β-gallium(III) oxide (C2/m), Ge_Ga–Zn_Ga center, charge 0, on the Ga site with 4 O at 1.84 to 1.87 Å, atom: Zn with 4 O at 1.90 to 1.97 Å, part of the defect by r²SCAN -> net Bader charge on Zn in the ground state 1.32 e
hydroxylated w-ZnO(0001) with a bridging OH coverage of 5.6 nm⁻², surface Zn atom (bonded to 3 O, and to O of the adsorbate; 1.3 Å below the adsorbate-free surface's top heavy atom) beside the adsorbed product of the step O-ZnEt* + H2O2 → O-Zn(OEt)* + H2O (earlier: ZnEt2 binds at O-H and loses Et as C2H6), adsorption density 0.92 nm⁻² by r2SCAN on r2SCAN+rVV10 geometries (remark: the slab has an unscreened polarization field; the product may have lower forms) -> Zn Bader charge (ground state) 1.28 e, Bader charge on Zn in the core-hole state, including the charge of the hole 1.86 e
ruthenium monosilicide (RuSi) (Pm-3m), Zn diffusion by exchange with a vacancy, replacing silicon, with a silicon-site vacancy as its partner by r²SCAN -> QTAIM (Bader) net atomic charge of Zn at the saddle point 0.37 e, m_Zn at the TS 0 μB, transition-state relaxation volume 1.1 Å³, shortest Zn–Ru separation in the transition-state geometry 2.30 Å
cubic indium(III) oxide, Ge_In–Zn_In center, charge 0, on the In site with 6 O at 2.18 Å and the In site with 6 O at 2.13 to 2.23 Å, atom: Zn with 6 O at 2.03 to 2.55 Å, part of the defect by r²SCAN -> net Bader charge on Zn in the ground state 1.35 e
zinc(II) selenide (ZnSe), N_Se, charge -1, atom: Zn with 1 N at 1.96 Å and 3 Se at 2.55 Å, 2.0 Å from the defect by r²SCAN -> net Bader charge on Zn in the ground state 0.92 e, Zn Bader charge variation ΔQ with respect to the perfect lattice 0.11 e
molybdenum monocarbide (MoC) (P-6m2), Zn_Mo by r²SCAN -> Zn Bader charge 0.77 e, local magnetic moment on Zn 0 μB, V_rel 0.4 Å³, shortest Zn-C interatomic distance 2.30 Å, shortest Zn-Mo interatomic distance 2.76 Å
zinc-blende ZnS (F-43m), vacancy of S next to a vacancy of S, charge +2, atom: Zn with 3 S at 2.23 to 2.26 Å, 2.9 Å from the defect by r²SCAN -> net Bader charge on Zn in the ground state 0.91 e, Zn Bader charge variation ΔQ with respect to the perfect lattice -0.03 e
excess Zn atom in non-crystalline GeO2, net charge 0, mean of per-cell minimum-energy sites by r²SCAN (remark: a learned potential made the glass) -> net Bader charge of Zn 1.38 e, total spin moment of the cell 0.0 μB
excess Zn atom in non-crystalline Ru46W28N26, seeded in the largest open-volume sites and relaxed, site-averaged by r²SCAN (remark: a learned potential made the glass) -> Bader charge of Zn at the saddle point of the lowest-barrier hop 0.56 e, volume of the Bader basin of Zn at the easiest hop's saddle 11.4 Å³, on-site magnetic moment of zinc at the saddle point of the lowest-activation-energy hop 0 μB, Zn nearest-neighbor distance in the transition state of the easiest hop 2.13 Å